## gaseous AlH(NMe3)⁺, doublet, cation of: hydrido(trimethylamine)aluminium
ωB97X-D3(BJ) results
Hirshfeld atomic charge of Al: 0.57 e
Hirshfeld net atomic charge of the lone H substituent at the central Al: -0.11 e
Hirshfeld charge on the trimethylamine ligand: 0.54 e
Hirshfeld ρs(Al): 0.78
net Hirshfeld spin population at the lone H ligand of the central Al: 0.12
Hirshfeld spin population on the trimethylamine ligand: 0.1

## α-cristobalite SiO2(101) at a single-silanol coverage of 4.9 groups/nm², etch step (*O)3Sn(OH) + HCl(g) → (*O)3SnCl + H2O(g) (HCl replacing OH; Sn in place of the reacting Si atom), 1.63 nm² cell
r²SCAN+rVV10 results
remark: not checked against measurements
binding energy of the reactant to the surface (negative if bound): -0.41 eV
E_rxn (non-interacting products minus non-interacting reactants): -0.51 eV
relative energy of the adsorbed product state (separated reactants = 0): -1.15 eV
E_des of the gaseous product: 0.64 eV

## amorphous HfO2 with 6.7 OH per nm², reaction C4H4N* + H* → pyrrole at a full inhibitor layer of pyrrole (bound by pyrrole + OH* → C4H4N* + H2O; 3.3 per nm²), 1.19 nm² cell
transition-state theory on rev-vdW-DF2//r²SCAN+rVV10 results
remark: r2SCAN+rVV10 missed its lab check on layers' densities and losses; one patch of a glass that a learned potential made; the loss may only thin the layer
common logarithm of the net per-site reaction rate in s⁻¹ at 150 °C, competition from other reactions ignored: 7.6
common logarithm of the net per-site reaction rate in s⁻¹ at 250 °C, competition from other reactions ignored: 9.0
common logarithm of the net per-site reaction rate in s⁻¹ at 350 °C, competition from other reactions ignored: 9.7
common logarithm of the net per-site reaction rate in s⁻¹ at 450 °C, competition from other reactions ignored: 10.2

## a-InGaZnO (In:Ga:Zn = 3:1:2), O atom (neighbours Zn at 1.97 Å (which has 3 O), Zn at 2.00 Å (4 O), Zn at 2.09 Å (4 O), In at 2.10 Å (5 O); 2.43 Å from the defect) at an O vacancy (charge 0; the missing O was bonded to 2 In and 2 Zn; nearest metals Zn at 1.7 Å, In at 2.0 Å, Zn at 2.3 Å, In at 2.5 Å and In at 3.2 Å), 1 eV broadening, energy scale calibrated to ZnO's measured peak
LAK with a full core hole on r²SCAN geometries results
remark: such values missed their lab check; a learned potential made the glass; it may ionize in a larger cell
O K-edge absorption onset at a cross section of 0.25 Mb: 531.33 eV
absorption-weighted mean photon energy ⟨E⟩ at the O K edge from 528 to 548 eV: 538.52 eV
photon energy of the 1st of 3 absorption maxima at the oxygen K edge: 533.8 eV
O K-edge photoabsorption peak location (no. 2 of 3): 541.6 eV
O K-edge absorption peak energy (3rd of 3 peaks): 544.6 eV

## Σ5 (310)[001] symmetric tilt grain boundary in bcc W
DFT-r2SCAN results
nearest-neighbour W–W spacing (minimum): 2.57 Å

## gas-phase reaction Sn(dmamp)2 + H2O → Sn(OH)(dmamp) + Hdmamp, dmamp: 1-dimethylamino-2-methyl-2-propoxo
transition-state theory on PBE0-D3(BJ) results
remark: not checked against measurements; the saddle lies below the separated products; the barrier from the reactants' complex may be much higher
log10(k′/s⁻¹), with k′ the pseudo-first-order rate constant at 100 Pa co-reactant and 200 °C: -1.9
log10(k′/s⁻¹), with k′ the pseudo-first-order rate constant at 100 Pa co-reactant and 300 °C: -1.2
log10(k′/s⁻¹), with k′ the pseudo-first-order rate constant at 100 Pa co-reactant and 400 °C: -0.7

## V_O in a-InGaZnO4 (cooling rate 270 K/ps), 168-atom sample no. 3
HSE06 (relaxed in HSE06) + transition-state theory with r²SCAN prefactors results
remark: a learned potential made the glass; not checked against measurements; corrected for the glass's own relaxation
base-10 logarithm of the defect diffusivity in cm²/s at 100 °C, Fermi energy at the conduction band edge, with trapping at charge 0: -23.2
base-10 logarithm of the defect diffusivity in cm²/s at 200 °C, Fermi energy at the conduction band edge, with trapping at charge 0: -18.3
base-10 logarithm of the defect diffusivity in cm²/s at 300 °C, Fermi energy at the conduction band edge, with trapping at charge 0: -15.2
base-10 logarithm of the defect diffusivity in cm²/s at 400 °C, Fermi energy at the conduction band edge, with trapping at charge 0: -13.0

## the transition state of the gas-phase reaction HfCp2Cl2 + cyclo[NHSiH2NHSiH2] → Hf(NHSiH2NHSiH2Cl)Cp2Cl, singlet path; second reactant: a molecular model of a silazane ring of two Si; surface modeled: silicon nitride
ωB97X-D3(BJ) results
distance between the Si and Cl atoms of the bond being made: 2.34 Å
Si–Cl Mayer bond order (forming bond): 0.61

## an O vacancy in amorphous Ga-Zn oxide (Ga:Zn = 1:1), 162-atom sample no. 6
DFT-HSE06 results
remark: a learned potential made the glass; not checked against measurements; the RPA puts such levels lower in energy
energy separation EC − ET for the +2/0 transition between the lowest-energy sites of the two charge states: 0.34 eV

## gaseous Sb(OEt)2, name: diethoxoantimony
ωB97M-V//ωB97X-D3(BJ) results
remark: not checked against measurements
vertical IP: 7.42 eV
IE_ad: 6.83 eV
vertical EA: 0.89 eV
adiabatic electron affinity (AEA): 1.26 eV
VDE of the anion: 1.40 eV

## pristine (010) facet of Pnma NiSi (smallest lattice constant b), O atom (bonded to C and Si, and to Si of the surface) of intact adsorbed SiMe3(OMe), coverage 0.89 per nm²
r²SCAN ΔSCF on r²SCAN+rVV10 geometries results
remark: not checked against measurements; the thin slab distorts; the surface is metastable, as it has a lower form
core-level O 1s binding-energy shift (relative to O bonded to C and Si in gaseous SiMe3(OMe), after adding the adsorbate-free surface's work function): 1.00 eV
initial-state part of the O 1s shift (relative to O bonded to C and Si in gaseous SiMe3(OMe), after adding the adsorbate-free surface's work function): 3.63 eV
final-state (screening) part of the O 1s shift (relative to O bonded to C and Si in gaseous SiMe3(OMe), after adding the adsorbate-free surface's work function): -2.63 eV

## tetragonal B2 Ge1 Mg2 Rh5 (P4/mbm, no. 127), r2SCAN structure
PBEsol + Boltzmann transport with a constant mean free path results
remark: the same calculation in r2SCAN missed its lab check
nH(295 K) from the magnitude of the mean Hall coefficient: 0.573 ×10²² cm⁻³
Hall mobility per nm of mean free path at 295 K: 3.65 cm2/V·s